First-principles data

r2SCAN+rVV10 gives InSc₃O₆ in Cm (remark: doubtful: it includes the strain energy of another functional's geometry) an enthalpy of formation of -3.35 eV atom⁻¹.
r2SCAN+D3(BJ) gives PbZrBr₆ in P312 an enthalpy of formation of -1.61 eV atom⁻¹.